* reaction Al(C2H5)(Cp)* → Al(C2H5)* + (Cp)* on Al/Cu-terminated θ-CuAl2(101): r²SCAN+rVV10//rev-vdW-DF2 (remark: the same calculation in rev-vdW-DF2 missed its lab check) activation barrier relative to the adsorbed reactant 0.24 eV
* the reaction CHCHC* → CHC* + CH* on Al-terminated Ni2Al3(10-11): rev-vdW-DF2 (remark: a much lower path may exist) breaking C–C bond length in the transition state 1.93 Å, absolute value of the transition-state imaginary frequency, frozen slab 274 1/cm, net adsorbate charge at the transition state from Bader analysis -4.10 e, change in forward activation energy on including zero-point energy -0.10 eV
* first intermediate in the aqueous cleavage of the Si-O bond of Si(OSiH₃)F₂-OSiH₃ (a cluster model of SiO₂) by water, 1 further explicit water, in pure water, associative path; at this point: adduct: ωB97M-V/SMD//B3LYP-D4 WBI(Si–O_leaving) 0.71, IAO charge on the central Si atom 1.98 e, IAO atomic charge on the departing O atom -1.02 e
* reaction CO* → C* + O* on Al/Co-terminated CoAl(110) precovered with 6.6 O per nm², in-plane cell area 0.91 nm²: harmonic transition-state theory on RPBE//rev-vdW-DF2 (remark: any barrier to entering the layer is left out) log10 of the probability of reaction per impinging gas molecule at 300 °C, provided the layer does not block it -4.4
* amorphous Ga2O3, random atom, defect-free: r²SCAN ΔSCF (remark: not checked against measurements; a learned potential made the glass) mean O 1s binding energy of the 5 sites bound to 4 Ga minus that of all O atoms in the defect-free film -0.05 eV
* alpha-As₂Te₃ [C2/m], cobalt substituting for arsenic (Co_{As}), 4i lattice site, nearest-neighbour shell of 6 Te atoms, mean separation 2.88 Å: r²SCAN+rVV10 QTAIM charge of the Co atom with the defect in the 0 charge state 0.26 e
* InGaZnO₄ [P2/m], pair made of aluminum substituting for gallium and lithium substituting for zinc (Al_{Ga}–Li_{Zn}), ordered cation arrangement, net magnetization 2 μB (q = +1), 1 μB (q = 0): HISS (remark: the pair isn't bound at some charges; the carrier changes its orbital on the way; such barriers missed their lab check, and real ones can be far lower) Marcus electron-capture barrier, q = +1 0.80 eV, Marcus hole-capture barrier, q = 0 0.05 eV
* bare Ta(110) surface, surface Ta atom (bonded to H and 10 Ta, and to C and Ga of the adsorbate; 0.3 Å above the adsorbate-free surface's top heavy atom) beside the adsorbed product of the step GaMe3 → GaMe2* + Me*, surface coverage 0.81 nm⁻²: r²SCAN+rVV10 (remark: the product may have lower forms) tantalum–hydrogen bond length 2.16 Å, Ta-Ta bond length (min) 2.81 Å, longest Ta-Ta bond distance 3.45 Å, tantalum–carbon bond distance to the adsorbate 2.42 Å, tantalum–gallium bond distance to the adsorbate 2.65 Å
* (101) face of α-cristobalite (SiO₂) bearing 4.9 single silanols (≡Si–OH) per square nanometre, reaction O-H* + SiMe3(NHSiMe3) + MeNH2 → O-SiMe3* + SiMe3(NH2) + MeNH2 (first ligand exchange), in-plane supercell area of 1.63 nm²: rev-vdW-DF2//r²SCAN+rVV10 (remark: r2SCAN+rVV10 missed its lab check on barriers; a higher saddle may lie on the way; a lower path may exist; the saddle covers only a later part of the step) E_act (adsorbed reactants → TS) 0.86 eV, energy of the activated complex with the isolated reactants taken as zero -0.86 eV, overall E_a (max. rise from any state to a later state, incl. desorption) 1.05 eV
* single Zr dopant replacing a host atom 3.6 Å under the Cu(100) surface: rev-vdW-DF2 (remark: this method missed its lab check on pure metals) ΔE_sub (Zr from Zr(s), Cu to Cu(s)) 0.40 eV, seg. energy (ref. like site at depth 5.4 Å, negative favors this site) 0.09 eV
* the aqueous cleavage of the Si-F bond of Si(OH)3-F by water, 2 further explicit waters, in pure water, associative path: PBE0-D3(BJ)/SMD//B3LYP-D4 (remark: this method missed its lab check; the change with temperature is unreliable) log10 of the Eyring rate constant per bond (s⁻¹) in pure water at 80 °C 0.2, log10 of the Eyring rate constant per bond (s⁻¹) in pure water at 160 °C 0.8
* amorphous In-Ga-Zn oxide (In:Ga:Zn = 2:1:3), In atom (neighbours O at 2.01, 2.09, 2.09 and 2.11 Å; nearest metal In at 3.11 Å; 2.25 Å from the defect) at an O vacancy (charge +2; the missing O was bonded to 2 In and 2 Zn; nearest metals Zn at 2.1 Å, In at 2.3 Å, In at 2.3 Å, Zn at 2.4 Å and Zn at 3.5 Å): HSE06 ΔSCF on r²SCAN geometries (remark: not checked against measurements; a learned potential made the glass; without the cell's charged background, about 0.2 eV higher per unit of positive charge) core-electron binding energy shift ΔCEBE of In 3d from the In mean in the defect-free film 0.60 eV